r2SCAN run on Zr5SiN8 [R-3m] (remark: doubtful: the cell and its end members may not have kept one structure) finished: ΔH_mix relative to Si3N4 (Fd-3m) and Zr3N4 (Fd-3m) = 183.5 meV atom⁻¹